* Al₂GaScO₆ [R3]: PBEsol a-axis length 4.979 angstrom, c lattice constant 13.24 angstrom, mass per unit volume 4.637 g cm⁻³, mean NN distance 1.899 angstrom
* PtHfS₄ [P2/m], +2.4% equibiaxial strain in (100): PBE+D3(BJ) a-axis length 5.513 angstrom, b lattice parameter 3.676 angstrom, c lattice constant 6.003 angstrom, mass per unit volume 6.855 g cm⁻³, mean NN distance 2.452 angstrom, min. Pt–1NN distance 2.428 angstrom
* Mg2Zn4SSe5 [P3m1]: PBE a-axis length 4.071 angstrom, c lattice constant 20.12 angstrom, mass per unit volume 4.238 g cm⁻³, mean NN distance 2.476 angstrom, min. Mg–1NN distance 2.538 angstrom, largest Mg–ligand distance in the first coordination shell 2.603 angstrom
* AuCuSn2 [P3m1]: r2SCAN a-axis length 4.256 angstrom, c lattice constant 15.87 angstrom, mass per unit volume 9.962 g cm⁻³, mean NN distance 2.664 angstrom, min. Au–1NN distance 2.627 angstrom, largest Au–ligand distance in the first coordination shell 2.882 angstrom
* Ga₃P₂As [Imm2]: PBEsol a-axis length 3.896 angstrom, b lattice parameter 11.69 angstrom, c lattice constant 5.511 angstrom, mass per unit volume 4.579 g cm⁻³, mean NN distance 2.368 angstrom
* Mn₂SrBaO₅ [Pmc2₁], non-spin-polarized: PBE a-axis length 3.853 angstrom, b lattice parameter 5.574 angstrom, c lattice constant 10.93 angstrom, mass per unit volume 5.868 g cm⁻³, mean NN distance 2.067 angstrom
* HfO2 [P42/nmc], at 3 GPa: LDA a-axis length 3.515 angstrom, c lattice constant 5.044 angstrom, mass per unit volume 11.22 g cm⁻³, mean NN distance 2.050 angstrom, min. O–1NN distance 2.050 angstrom, largest O–ligand distance in the first coordination shell 2.522 angstrom [observed: HfO2 (phase not stated) at ambient pressure: density = 10.2 g/cm³]
* SnGeC₂ [Cm], +1% equibiaxial strain in (001): r2SCAN a-axis length 5.940 angstrom, b lattice parameter 10.28 angstrom, c lattice constant 5.546 angstrom, mass per unit volume 6.333 g cm⁻³, mean NN distance 2.040 angstrom, min. Ge–1NN distance 1.973 angstrom